compound & case & theory & Co 3d character of the orbital vacated on vertical ionization [%] & C 2p character of the orbital vacated on vertical ionization [%] & O 2p character of the orbital vacated on vertical ionization [%] & root-mean-square radius of the orbital emptied on vertical ionisation [Å] \\
\hline
gaseous Co(SiCl3)(CO)3 & name: tricarbonyl(trichlorosilyl)cobalt & ωB97M-V//ωB97X-D3(BJ) & 76 & 8 & 7 & 1.3 \\